Simulation summary

[hybrid DFT (HSE06)] B on Si's site near the interface of pseudomorphic Si0.75Ge0.25 on Si(001), 2.0 Å on the Si side of interface 1, site bonded to 4 Si atoms (remark: one site in one model; shallow levels aren't counted): stable charge state across the Si0.75Ge0.25 band gap = -1 e